Simulation summary

[one-shot HSE06 on r2SCAN+rVV10 orbitals and geometries] a free-standing (101) film of 6 cation layers cut from tetragonal (P42/nmc) Hf0.5Zr0.5O2, indexed on a 3.6 × 3.6 × 5.2 Å cell, Hf and Zr in alternate planes, bare, doped with 2 Nd for Hf and 1 O vacancy per 45 Å² cell, dopants in the middle layers (remark: not checked against measurements; includes the doped film's leaving its phase): solution energy (taking up hexagonal Nd2O3 and giving off monoclinic HfO2) = -0.723 eV per Nd
[one-shot HSE06 on r2SCAN+rVV10 orbitals and geometries] freestanding (100)-oriented HfO2 thin film 6 cation layers thick, cut from the ferroelectric orthorhombic Pca2_1 phase, c as the polar axis, adsorbate-free 1×2 supercell of area 51 Å² containing 2 Nd_Hf and 1 V_O, dopants in the second cation layer from the surface (remark: not checked against measurements; the doped film is only metastable): solution energy (taking up hexagonal Nd2O3 and giving off monoclinic HfO2) = 0.580 eV per Nd